Calculated properties

According to LAK, ZrMoSe3Te (space group P3m1) has an electronic density of states near the Fermi level (within about 0.4 eV) of 0.350 states/eV per atom.
At the r2SCAN+D4 level, a sheet of SiSe (space group Cmc21) (3 layers) shows a hole conductivity effective mass (directional harmonic mean) of 1.054 m₀.
According to DFT-LDA, Ru(Ge) in GeSb2Te4 (space group R3m) (1 in 4) has a calculated energy of the lowest unoccupied state relative to the highest occupied state of 0.000 eV.
According to DFT (PBEsol), TaW3Si8 (space group C2/m) has an electronic density of states near the Fermi level (within about 0.4 eV) of 0.214 states/eV per atom.
At the vdW-DF3-opt2 level, Co2AlSi2 (space group P-3m1) shows an electronic density of states near the Fermi level (within about 0.4 eV) of 0.334 states/eV per atom.
According to hybrid DFT (HSE06), LaHO2 (space group P21/m) has a calculated bandgap of 5.47 eV.
According to rMS-RPBEl, V(Nb)^0 in Nb2BGe (space group P63/mmc) (32-atom cell, from the pure elements) (remark: doubtful: it includes the strain energy of another functional's geometry) has a formation enthalpy of 4.80 eV.
According to hybrid DFT (HSE06), NbVO5 (space group P21/m) has an enthalpy of formation of -2.53 eV per atom.
At the r2SCAN+rVV10 level, Cr(Ta) (site 1 of 2) in 6R-TaS2 (1 in 8) shows a spin polarization around the Fermi energy of -9.30 % and a largest on-site spin moment of 2.658 μB.
According to SG4, Li3Ca3Zn5Sn (space group Imm2) (remark: doubtful: the cell and its end members may not have kept one structure) has a ΔH_mix relative to Ca6Zn5Sn (Immm) and Li6Zn5Sn (Immm) of 57.64 meV/atom.
At the HSE03 level, the (110) facet of CoNiAs (space group F-43m) (5.7 Å film) shows an electronic density of states near the Fermi level (within about 0.2 eV) of 0.377 states/eV per atom.
According to rVV10, Y10In3Te3 (space group P-62m) has an electronic density of states near the Fermi level (within about 0.4 eV) of 0.833 states/eV per atom.
At the DFT (r2SCAN) level, the (100) facet of La3FeC3 (space group Cmcm) (8.6 Å film) shows a magnetic moment per atom of 0.36 Bohr magnetons per atom.
At the GAM level, the (10-10) surface of Pd5Ni (space group R32) (8.1 Å film) shows an electronic density of states near the Fermi level (within about 0.2 eV) of 1.676 states/eV per atom, a spin polarization around the Fermi energy of -77.02 % and a largest on-site spin moment of 1.043 μB.
According to hybrid DFT (HSE06), Ge(Al) in InAlTe3 (space group Cc) (1 in 6) has a calculated largest E_g near the Fermi energy of 0.642 eV and a calculated energy of the lowest unoccupied state relative to the highest occupied state of 0.000 eV.
At the MACE-MPA-0 (machine-learned potential) level, the (100) facet of Ni5Al3 (space group Pbam) (9.9 Å film) shows a surface energy σ of 2.26 J m-2.